{"compound": "pyrochlore Gd2Mo2O7", "system": "(111) face", "method": "r²SCAN", "remark": "on the first side of (111), next to Mo", "EFS(H2 dissociation, adjacent fragments, r²SCAN) [eV]": -0.27}
{"compound": "alpha-BaZn2As2", "space_group": "Pnma", "system": "(001) surface", "method": "r²SCAN", "remark": "on (001), next to As, Ba and Zn", "EFS(H2 dissociation, adjacent fragments, r²SCAN) [eV]": -0.30}
{"compound": "Mg7Pd2Ga2", "space_group": "C2/m", "system": "(11-1) face", "method": "r²SCAN", "remark": "on (11−1), next to Mg and Pd", "EFS(H2 dissociation, adjacent fragments, r²SCAN) [eV]": -0.53}
{"compound": "Sm4Mg3Al", "space_group": "R-3m", "system": "(11-20) face", "method": "r²SCAN", "remark": "on (11−20), next to Al, Mg and Sm", "EFS(H2 dissociation, adjacent fragments, r²SCAN) [eV]": -1.53}
{"compound": "Ba2La2O5", "space_group": "Pbam", "system": "(100) face", "method": "r²SCAN", "remark": "on (100), next to La and O", "EFS(H2 dissociation, adjacent fragments, r²SCAN) [eV]": -0.62}
{"compound": "Ag2CdSiTe4", "space_group": "I-4", "system": "(110) face", "method": "r²SCAN", "remark": "on (110), next to Ag, Cd and Te", "EFS(H2 dissociation, adjacent fragments, r²SCAN) [eV]": 0.36}
{"compound": "Ti6PtAu", "space_group": "Pm-3", "system": "(100) face", "method": "r²SCAN", "remark": "on the Ti2Au side of (100), next to Au and Ti", "EFS(H2 dissociation, adjacent fragments, r²SCAN) [eV]": -1.80}
{"compound": "Zr2N", "space_group": "P42/mnm", "system": "(110) surface", "method": "r²SCAN", "remark": "on (110), next to Zr", "EFS(H2 dissociation, adjacent fragments, r²SCAN) [eV]": -2.32}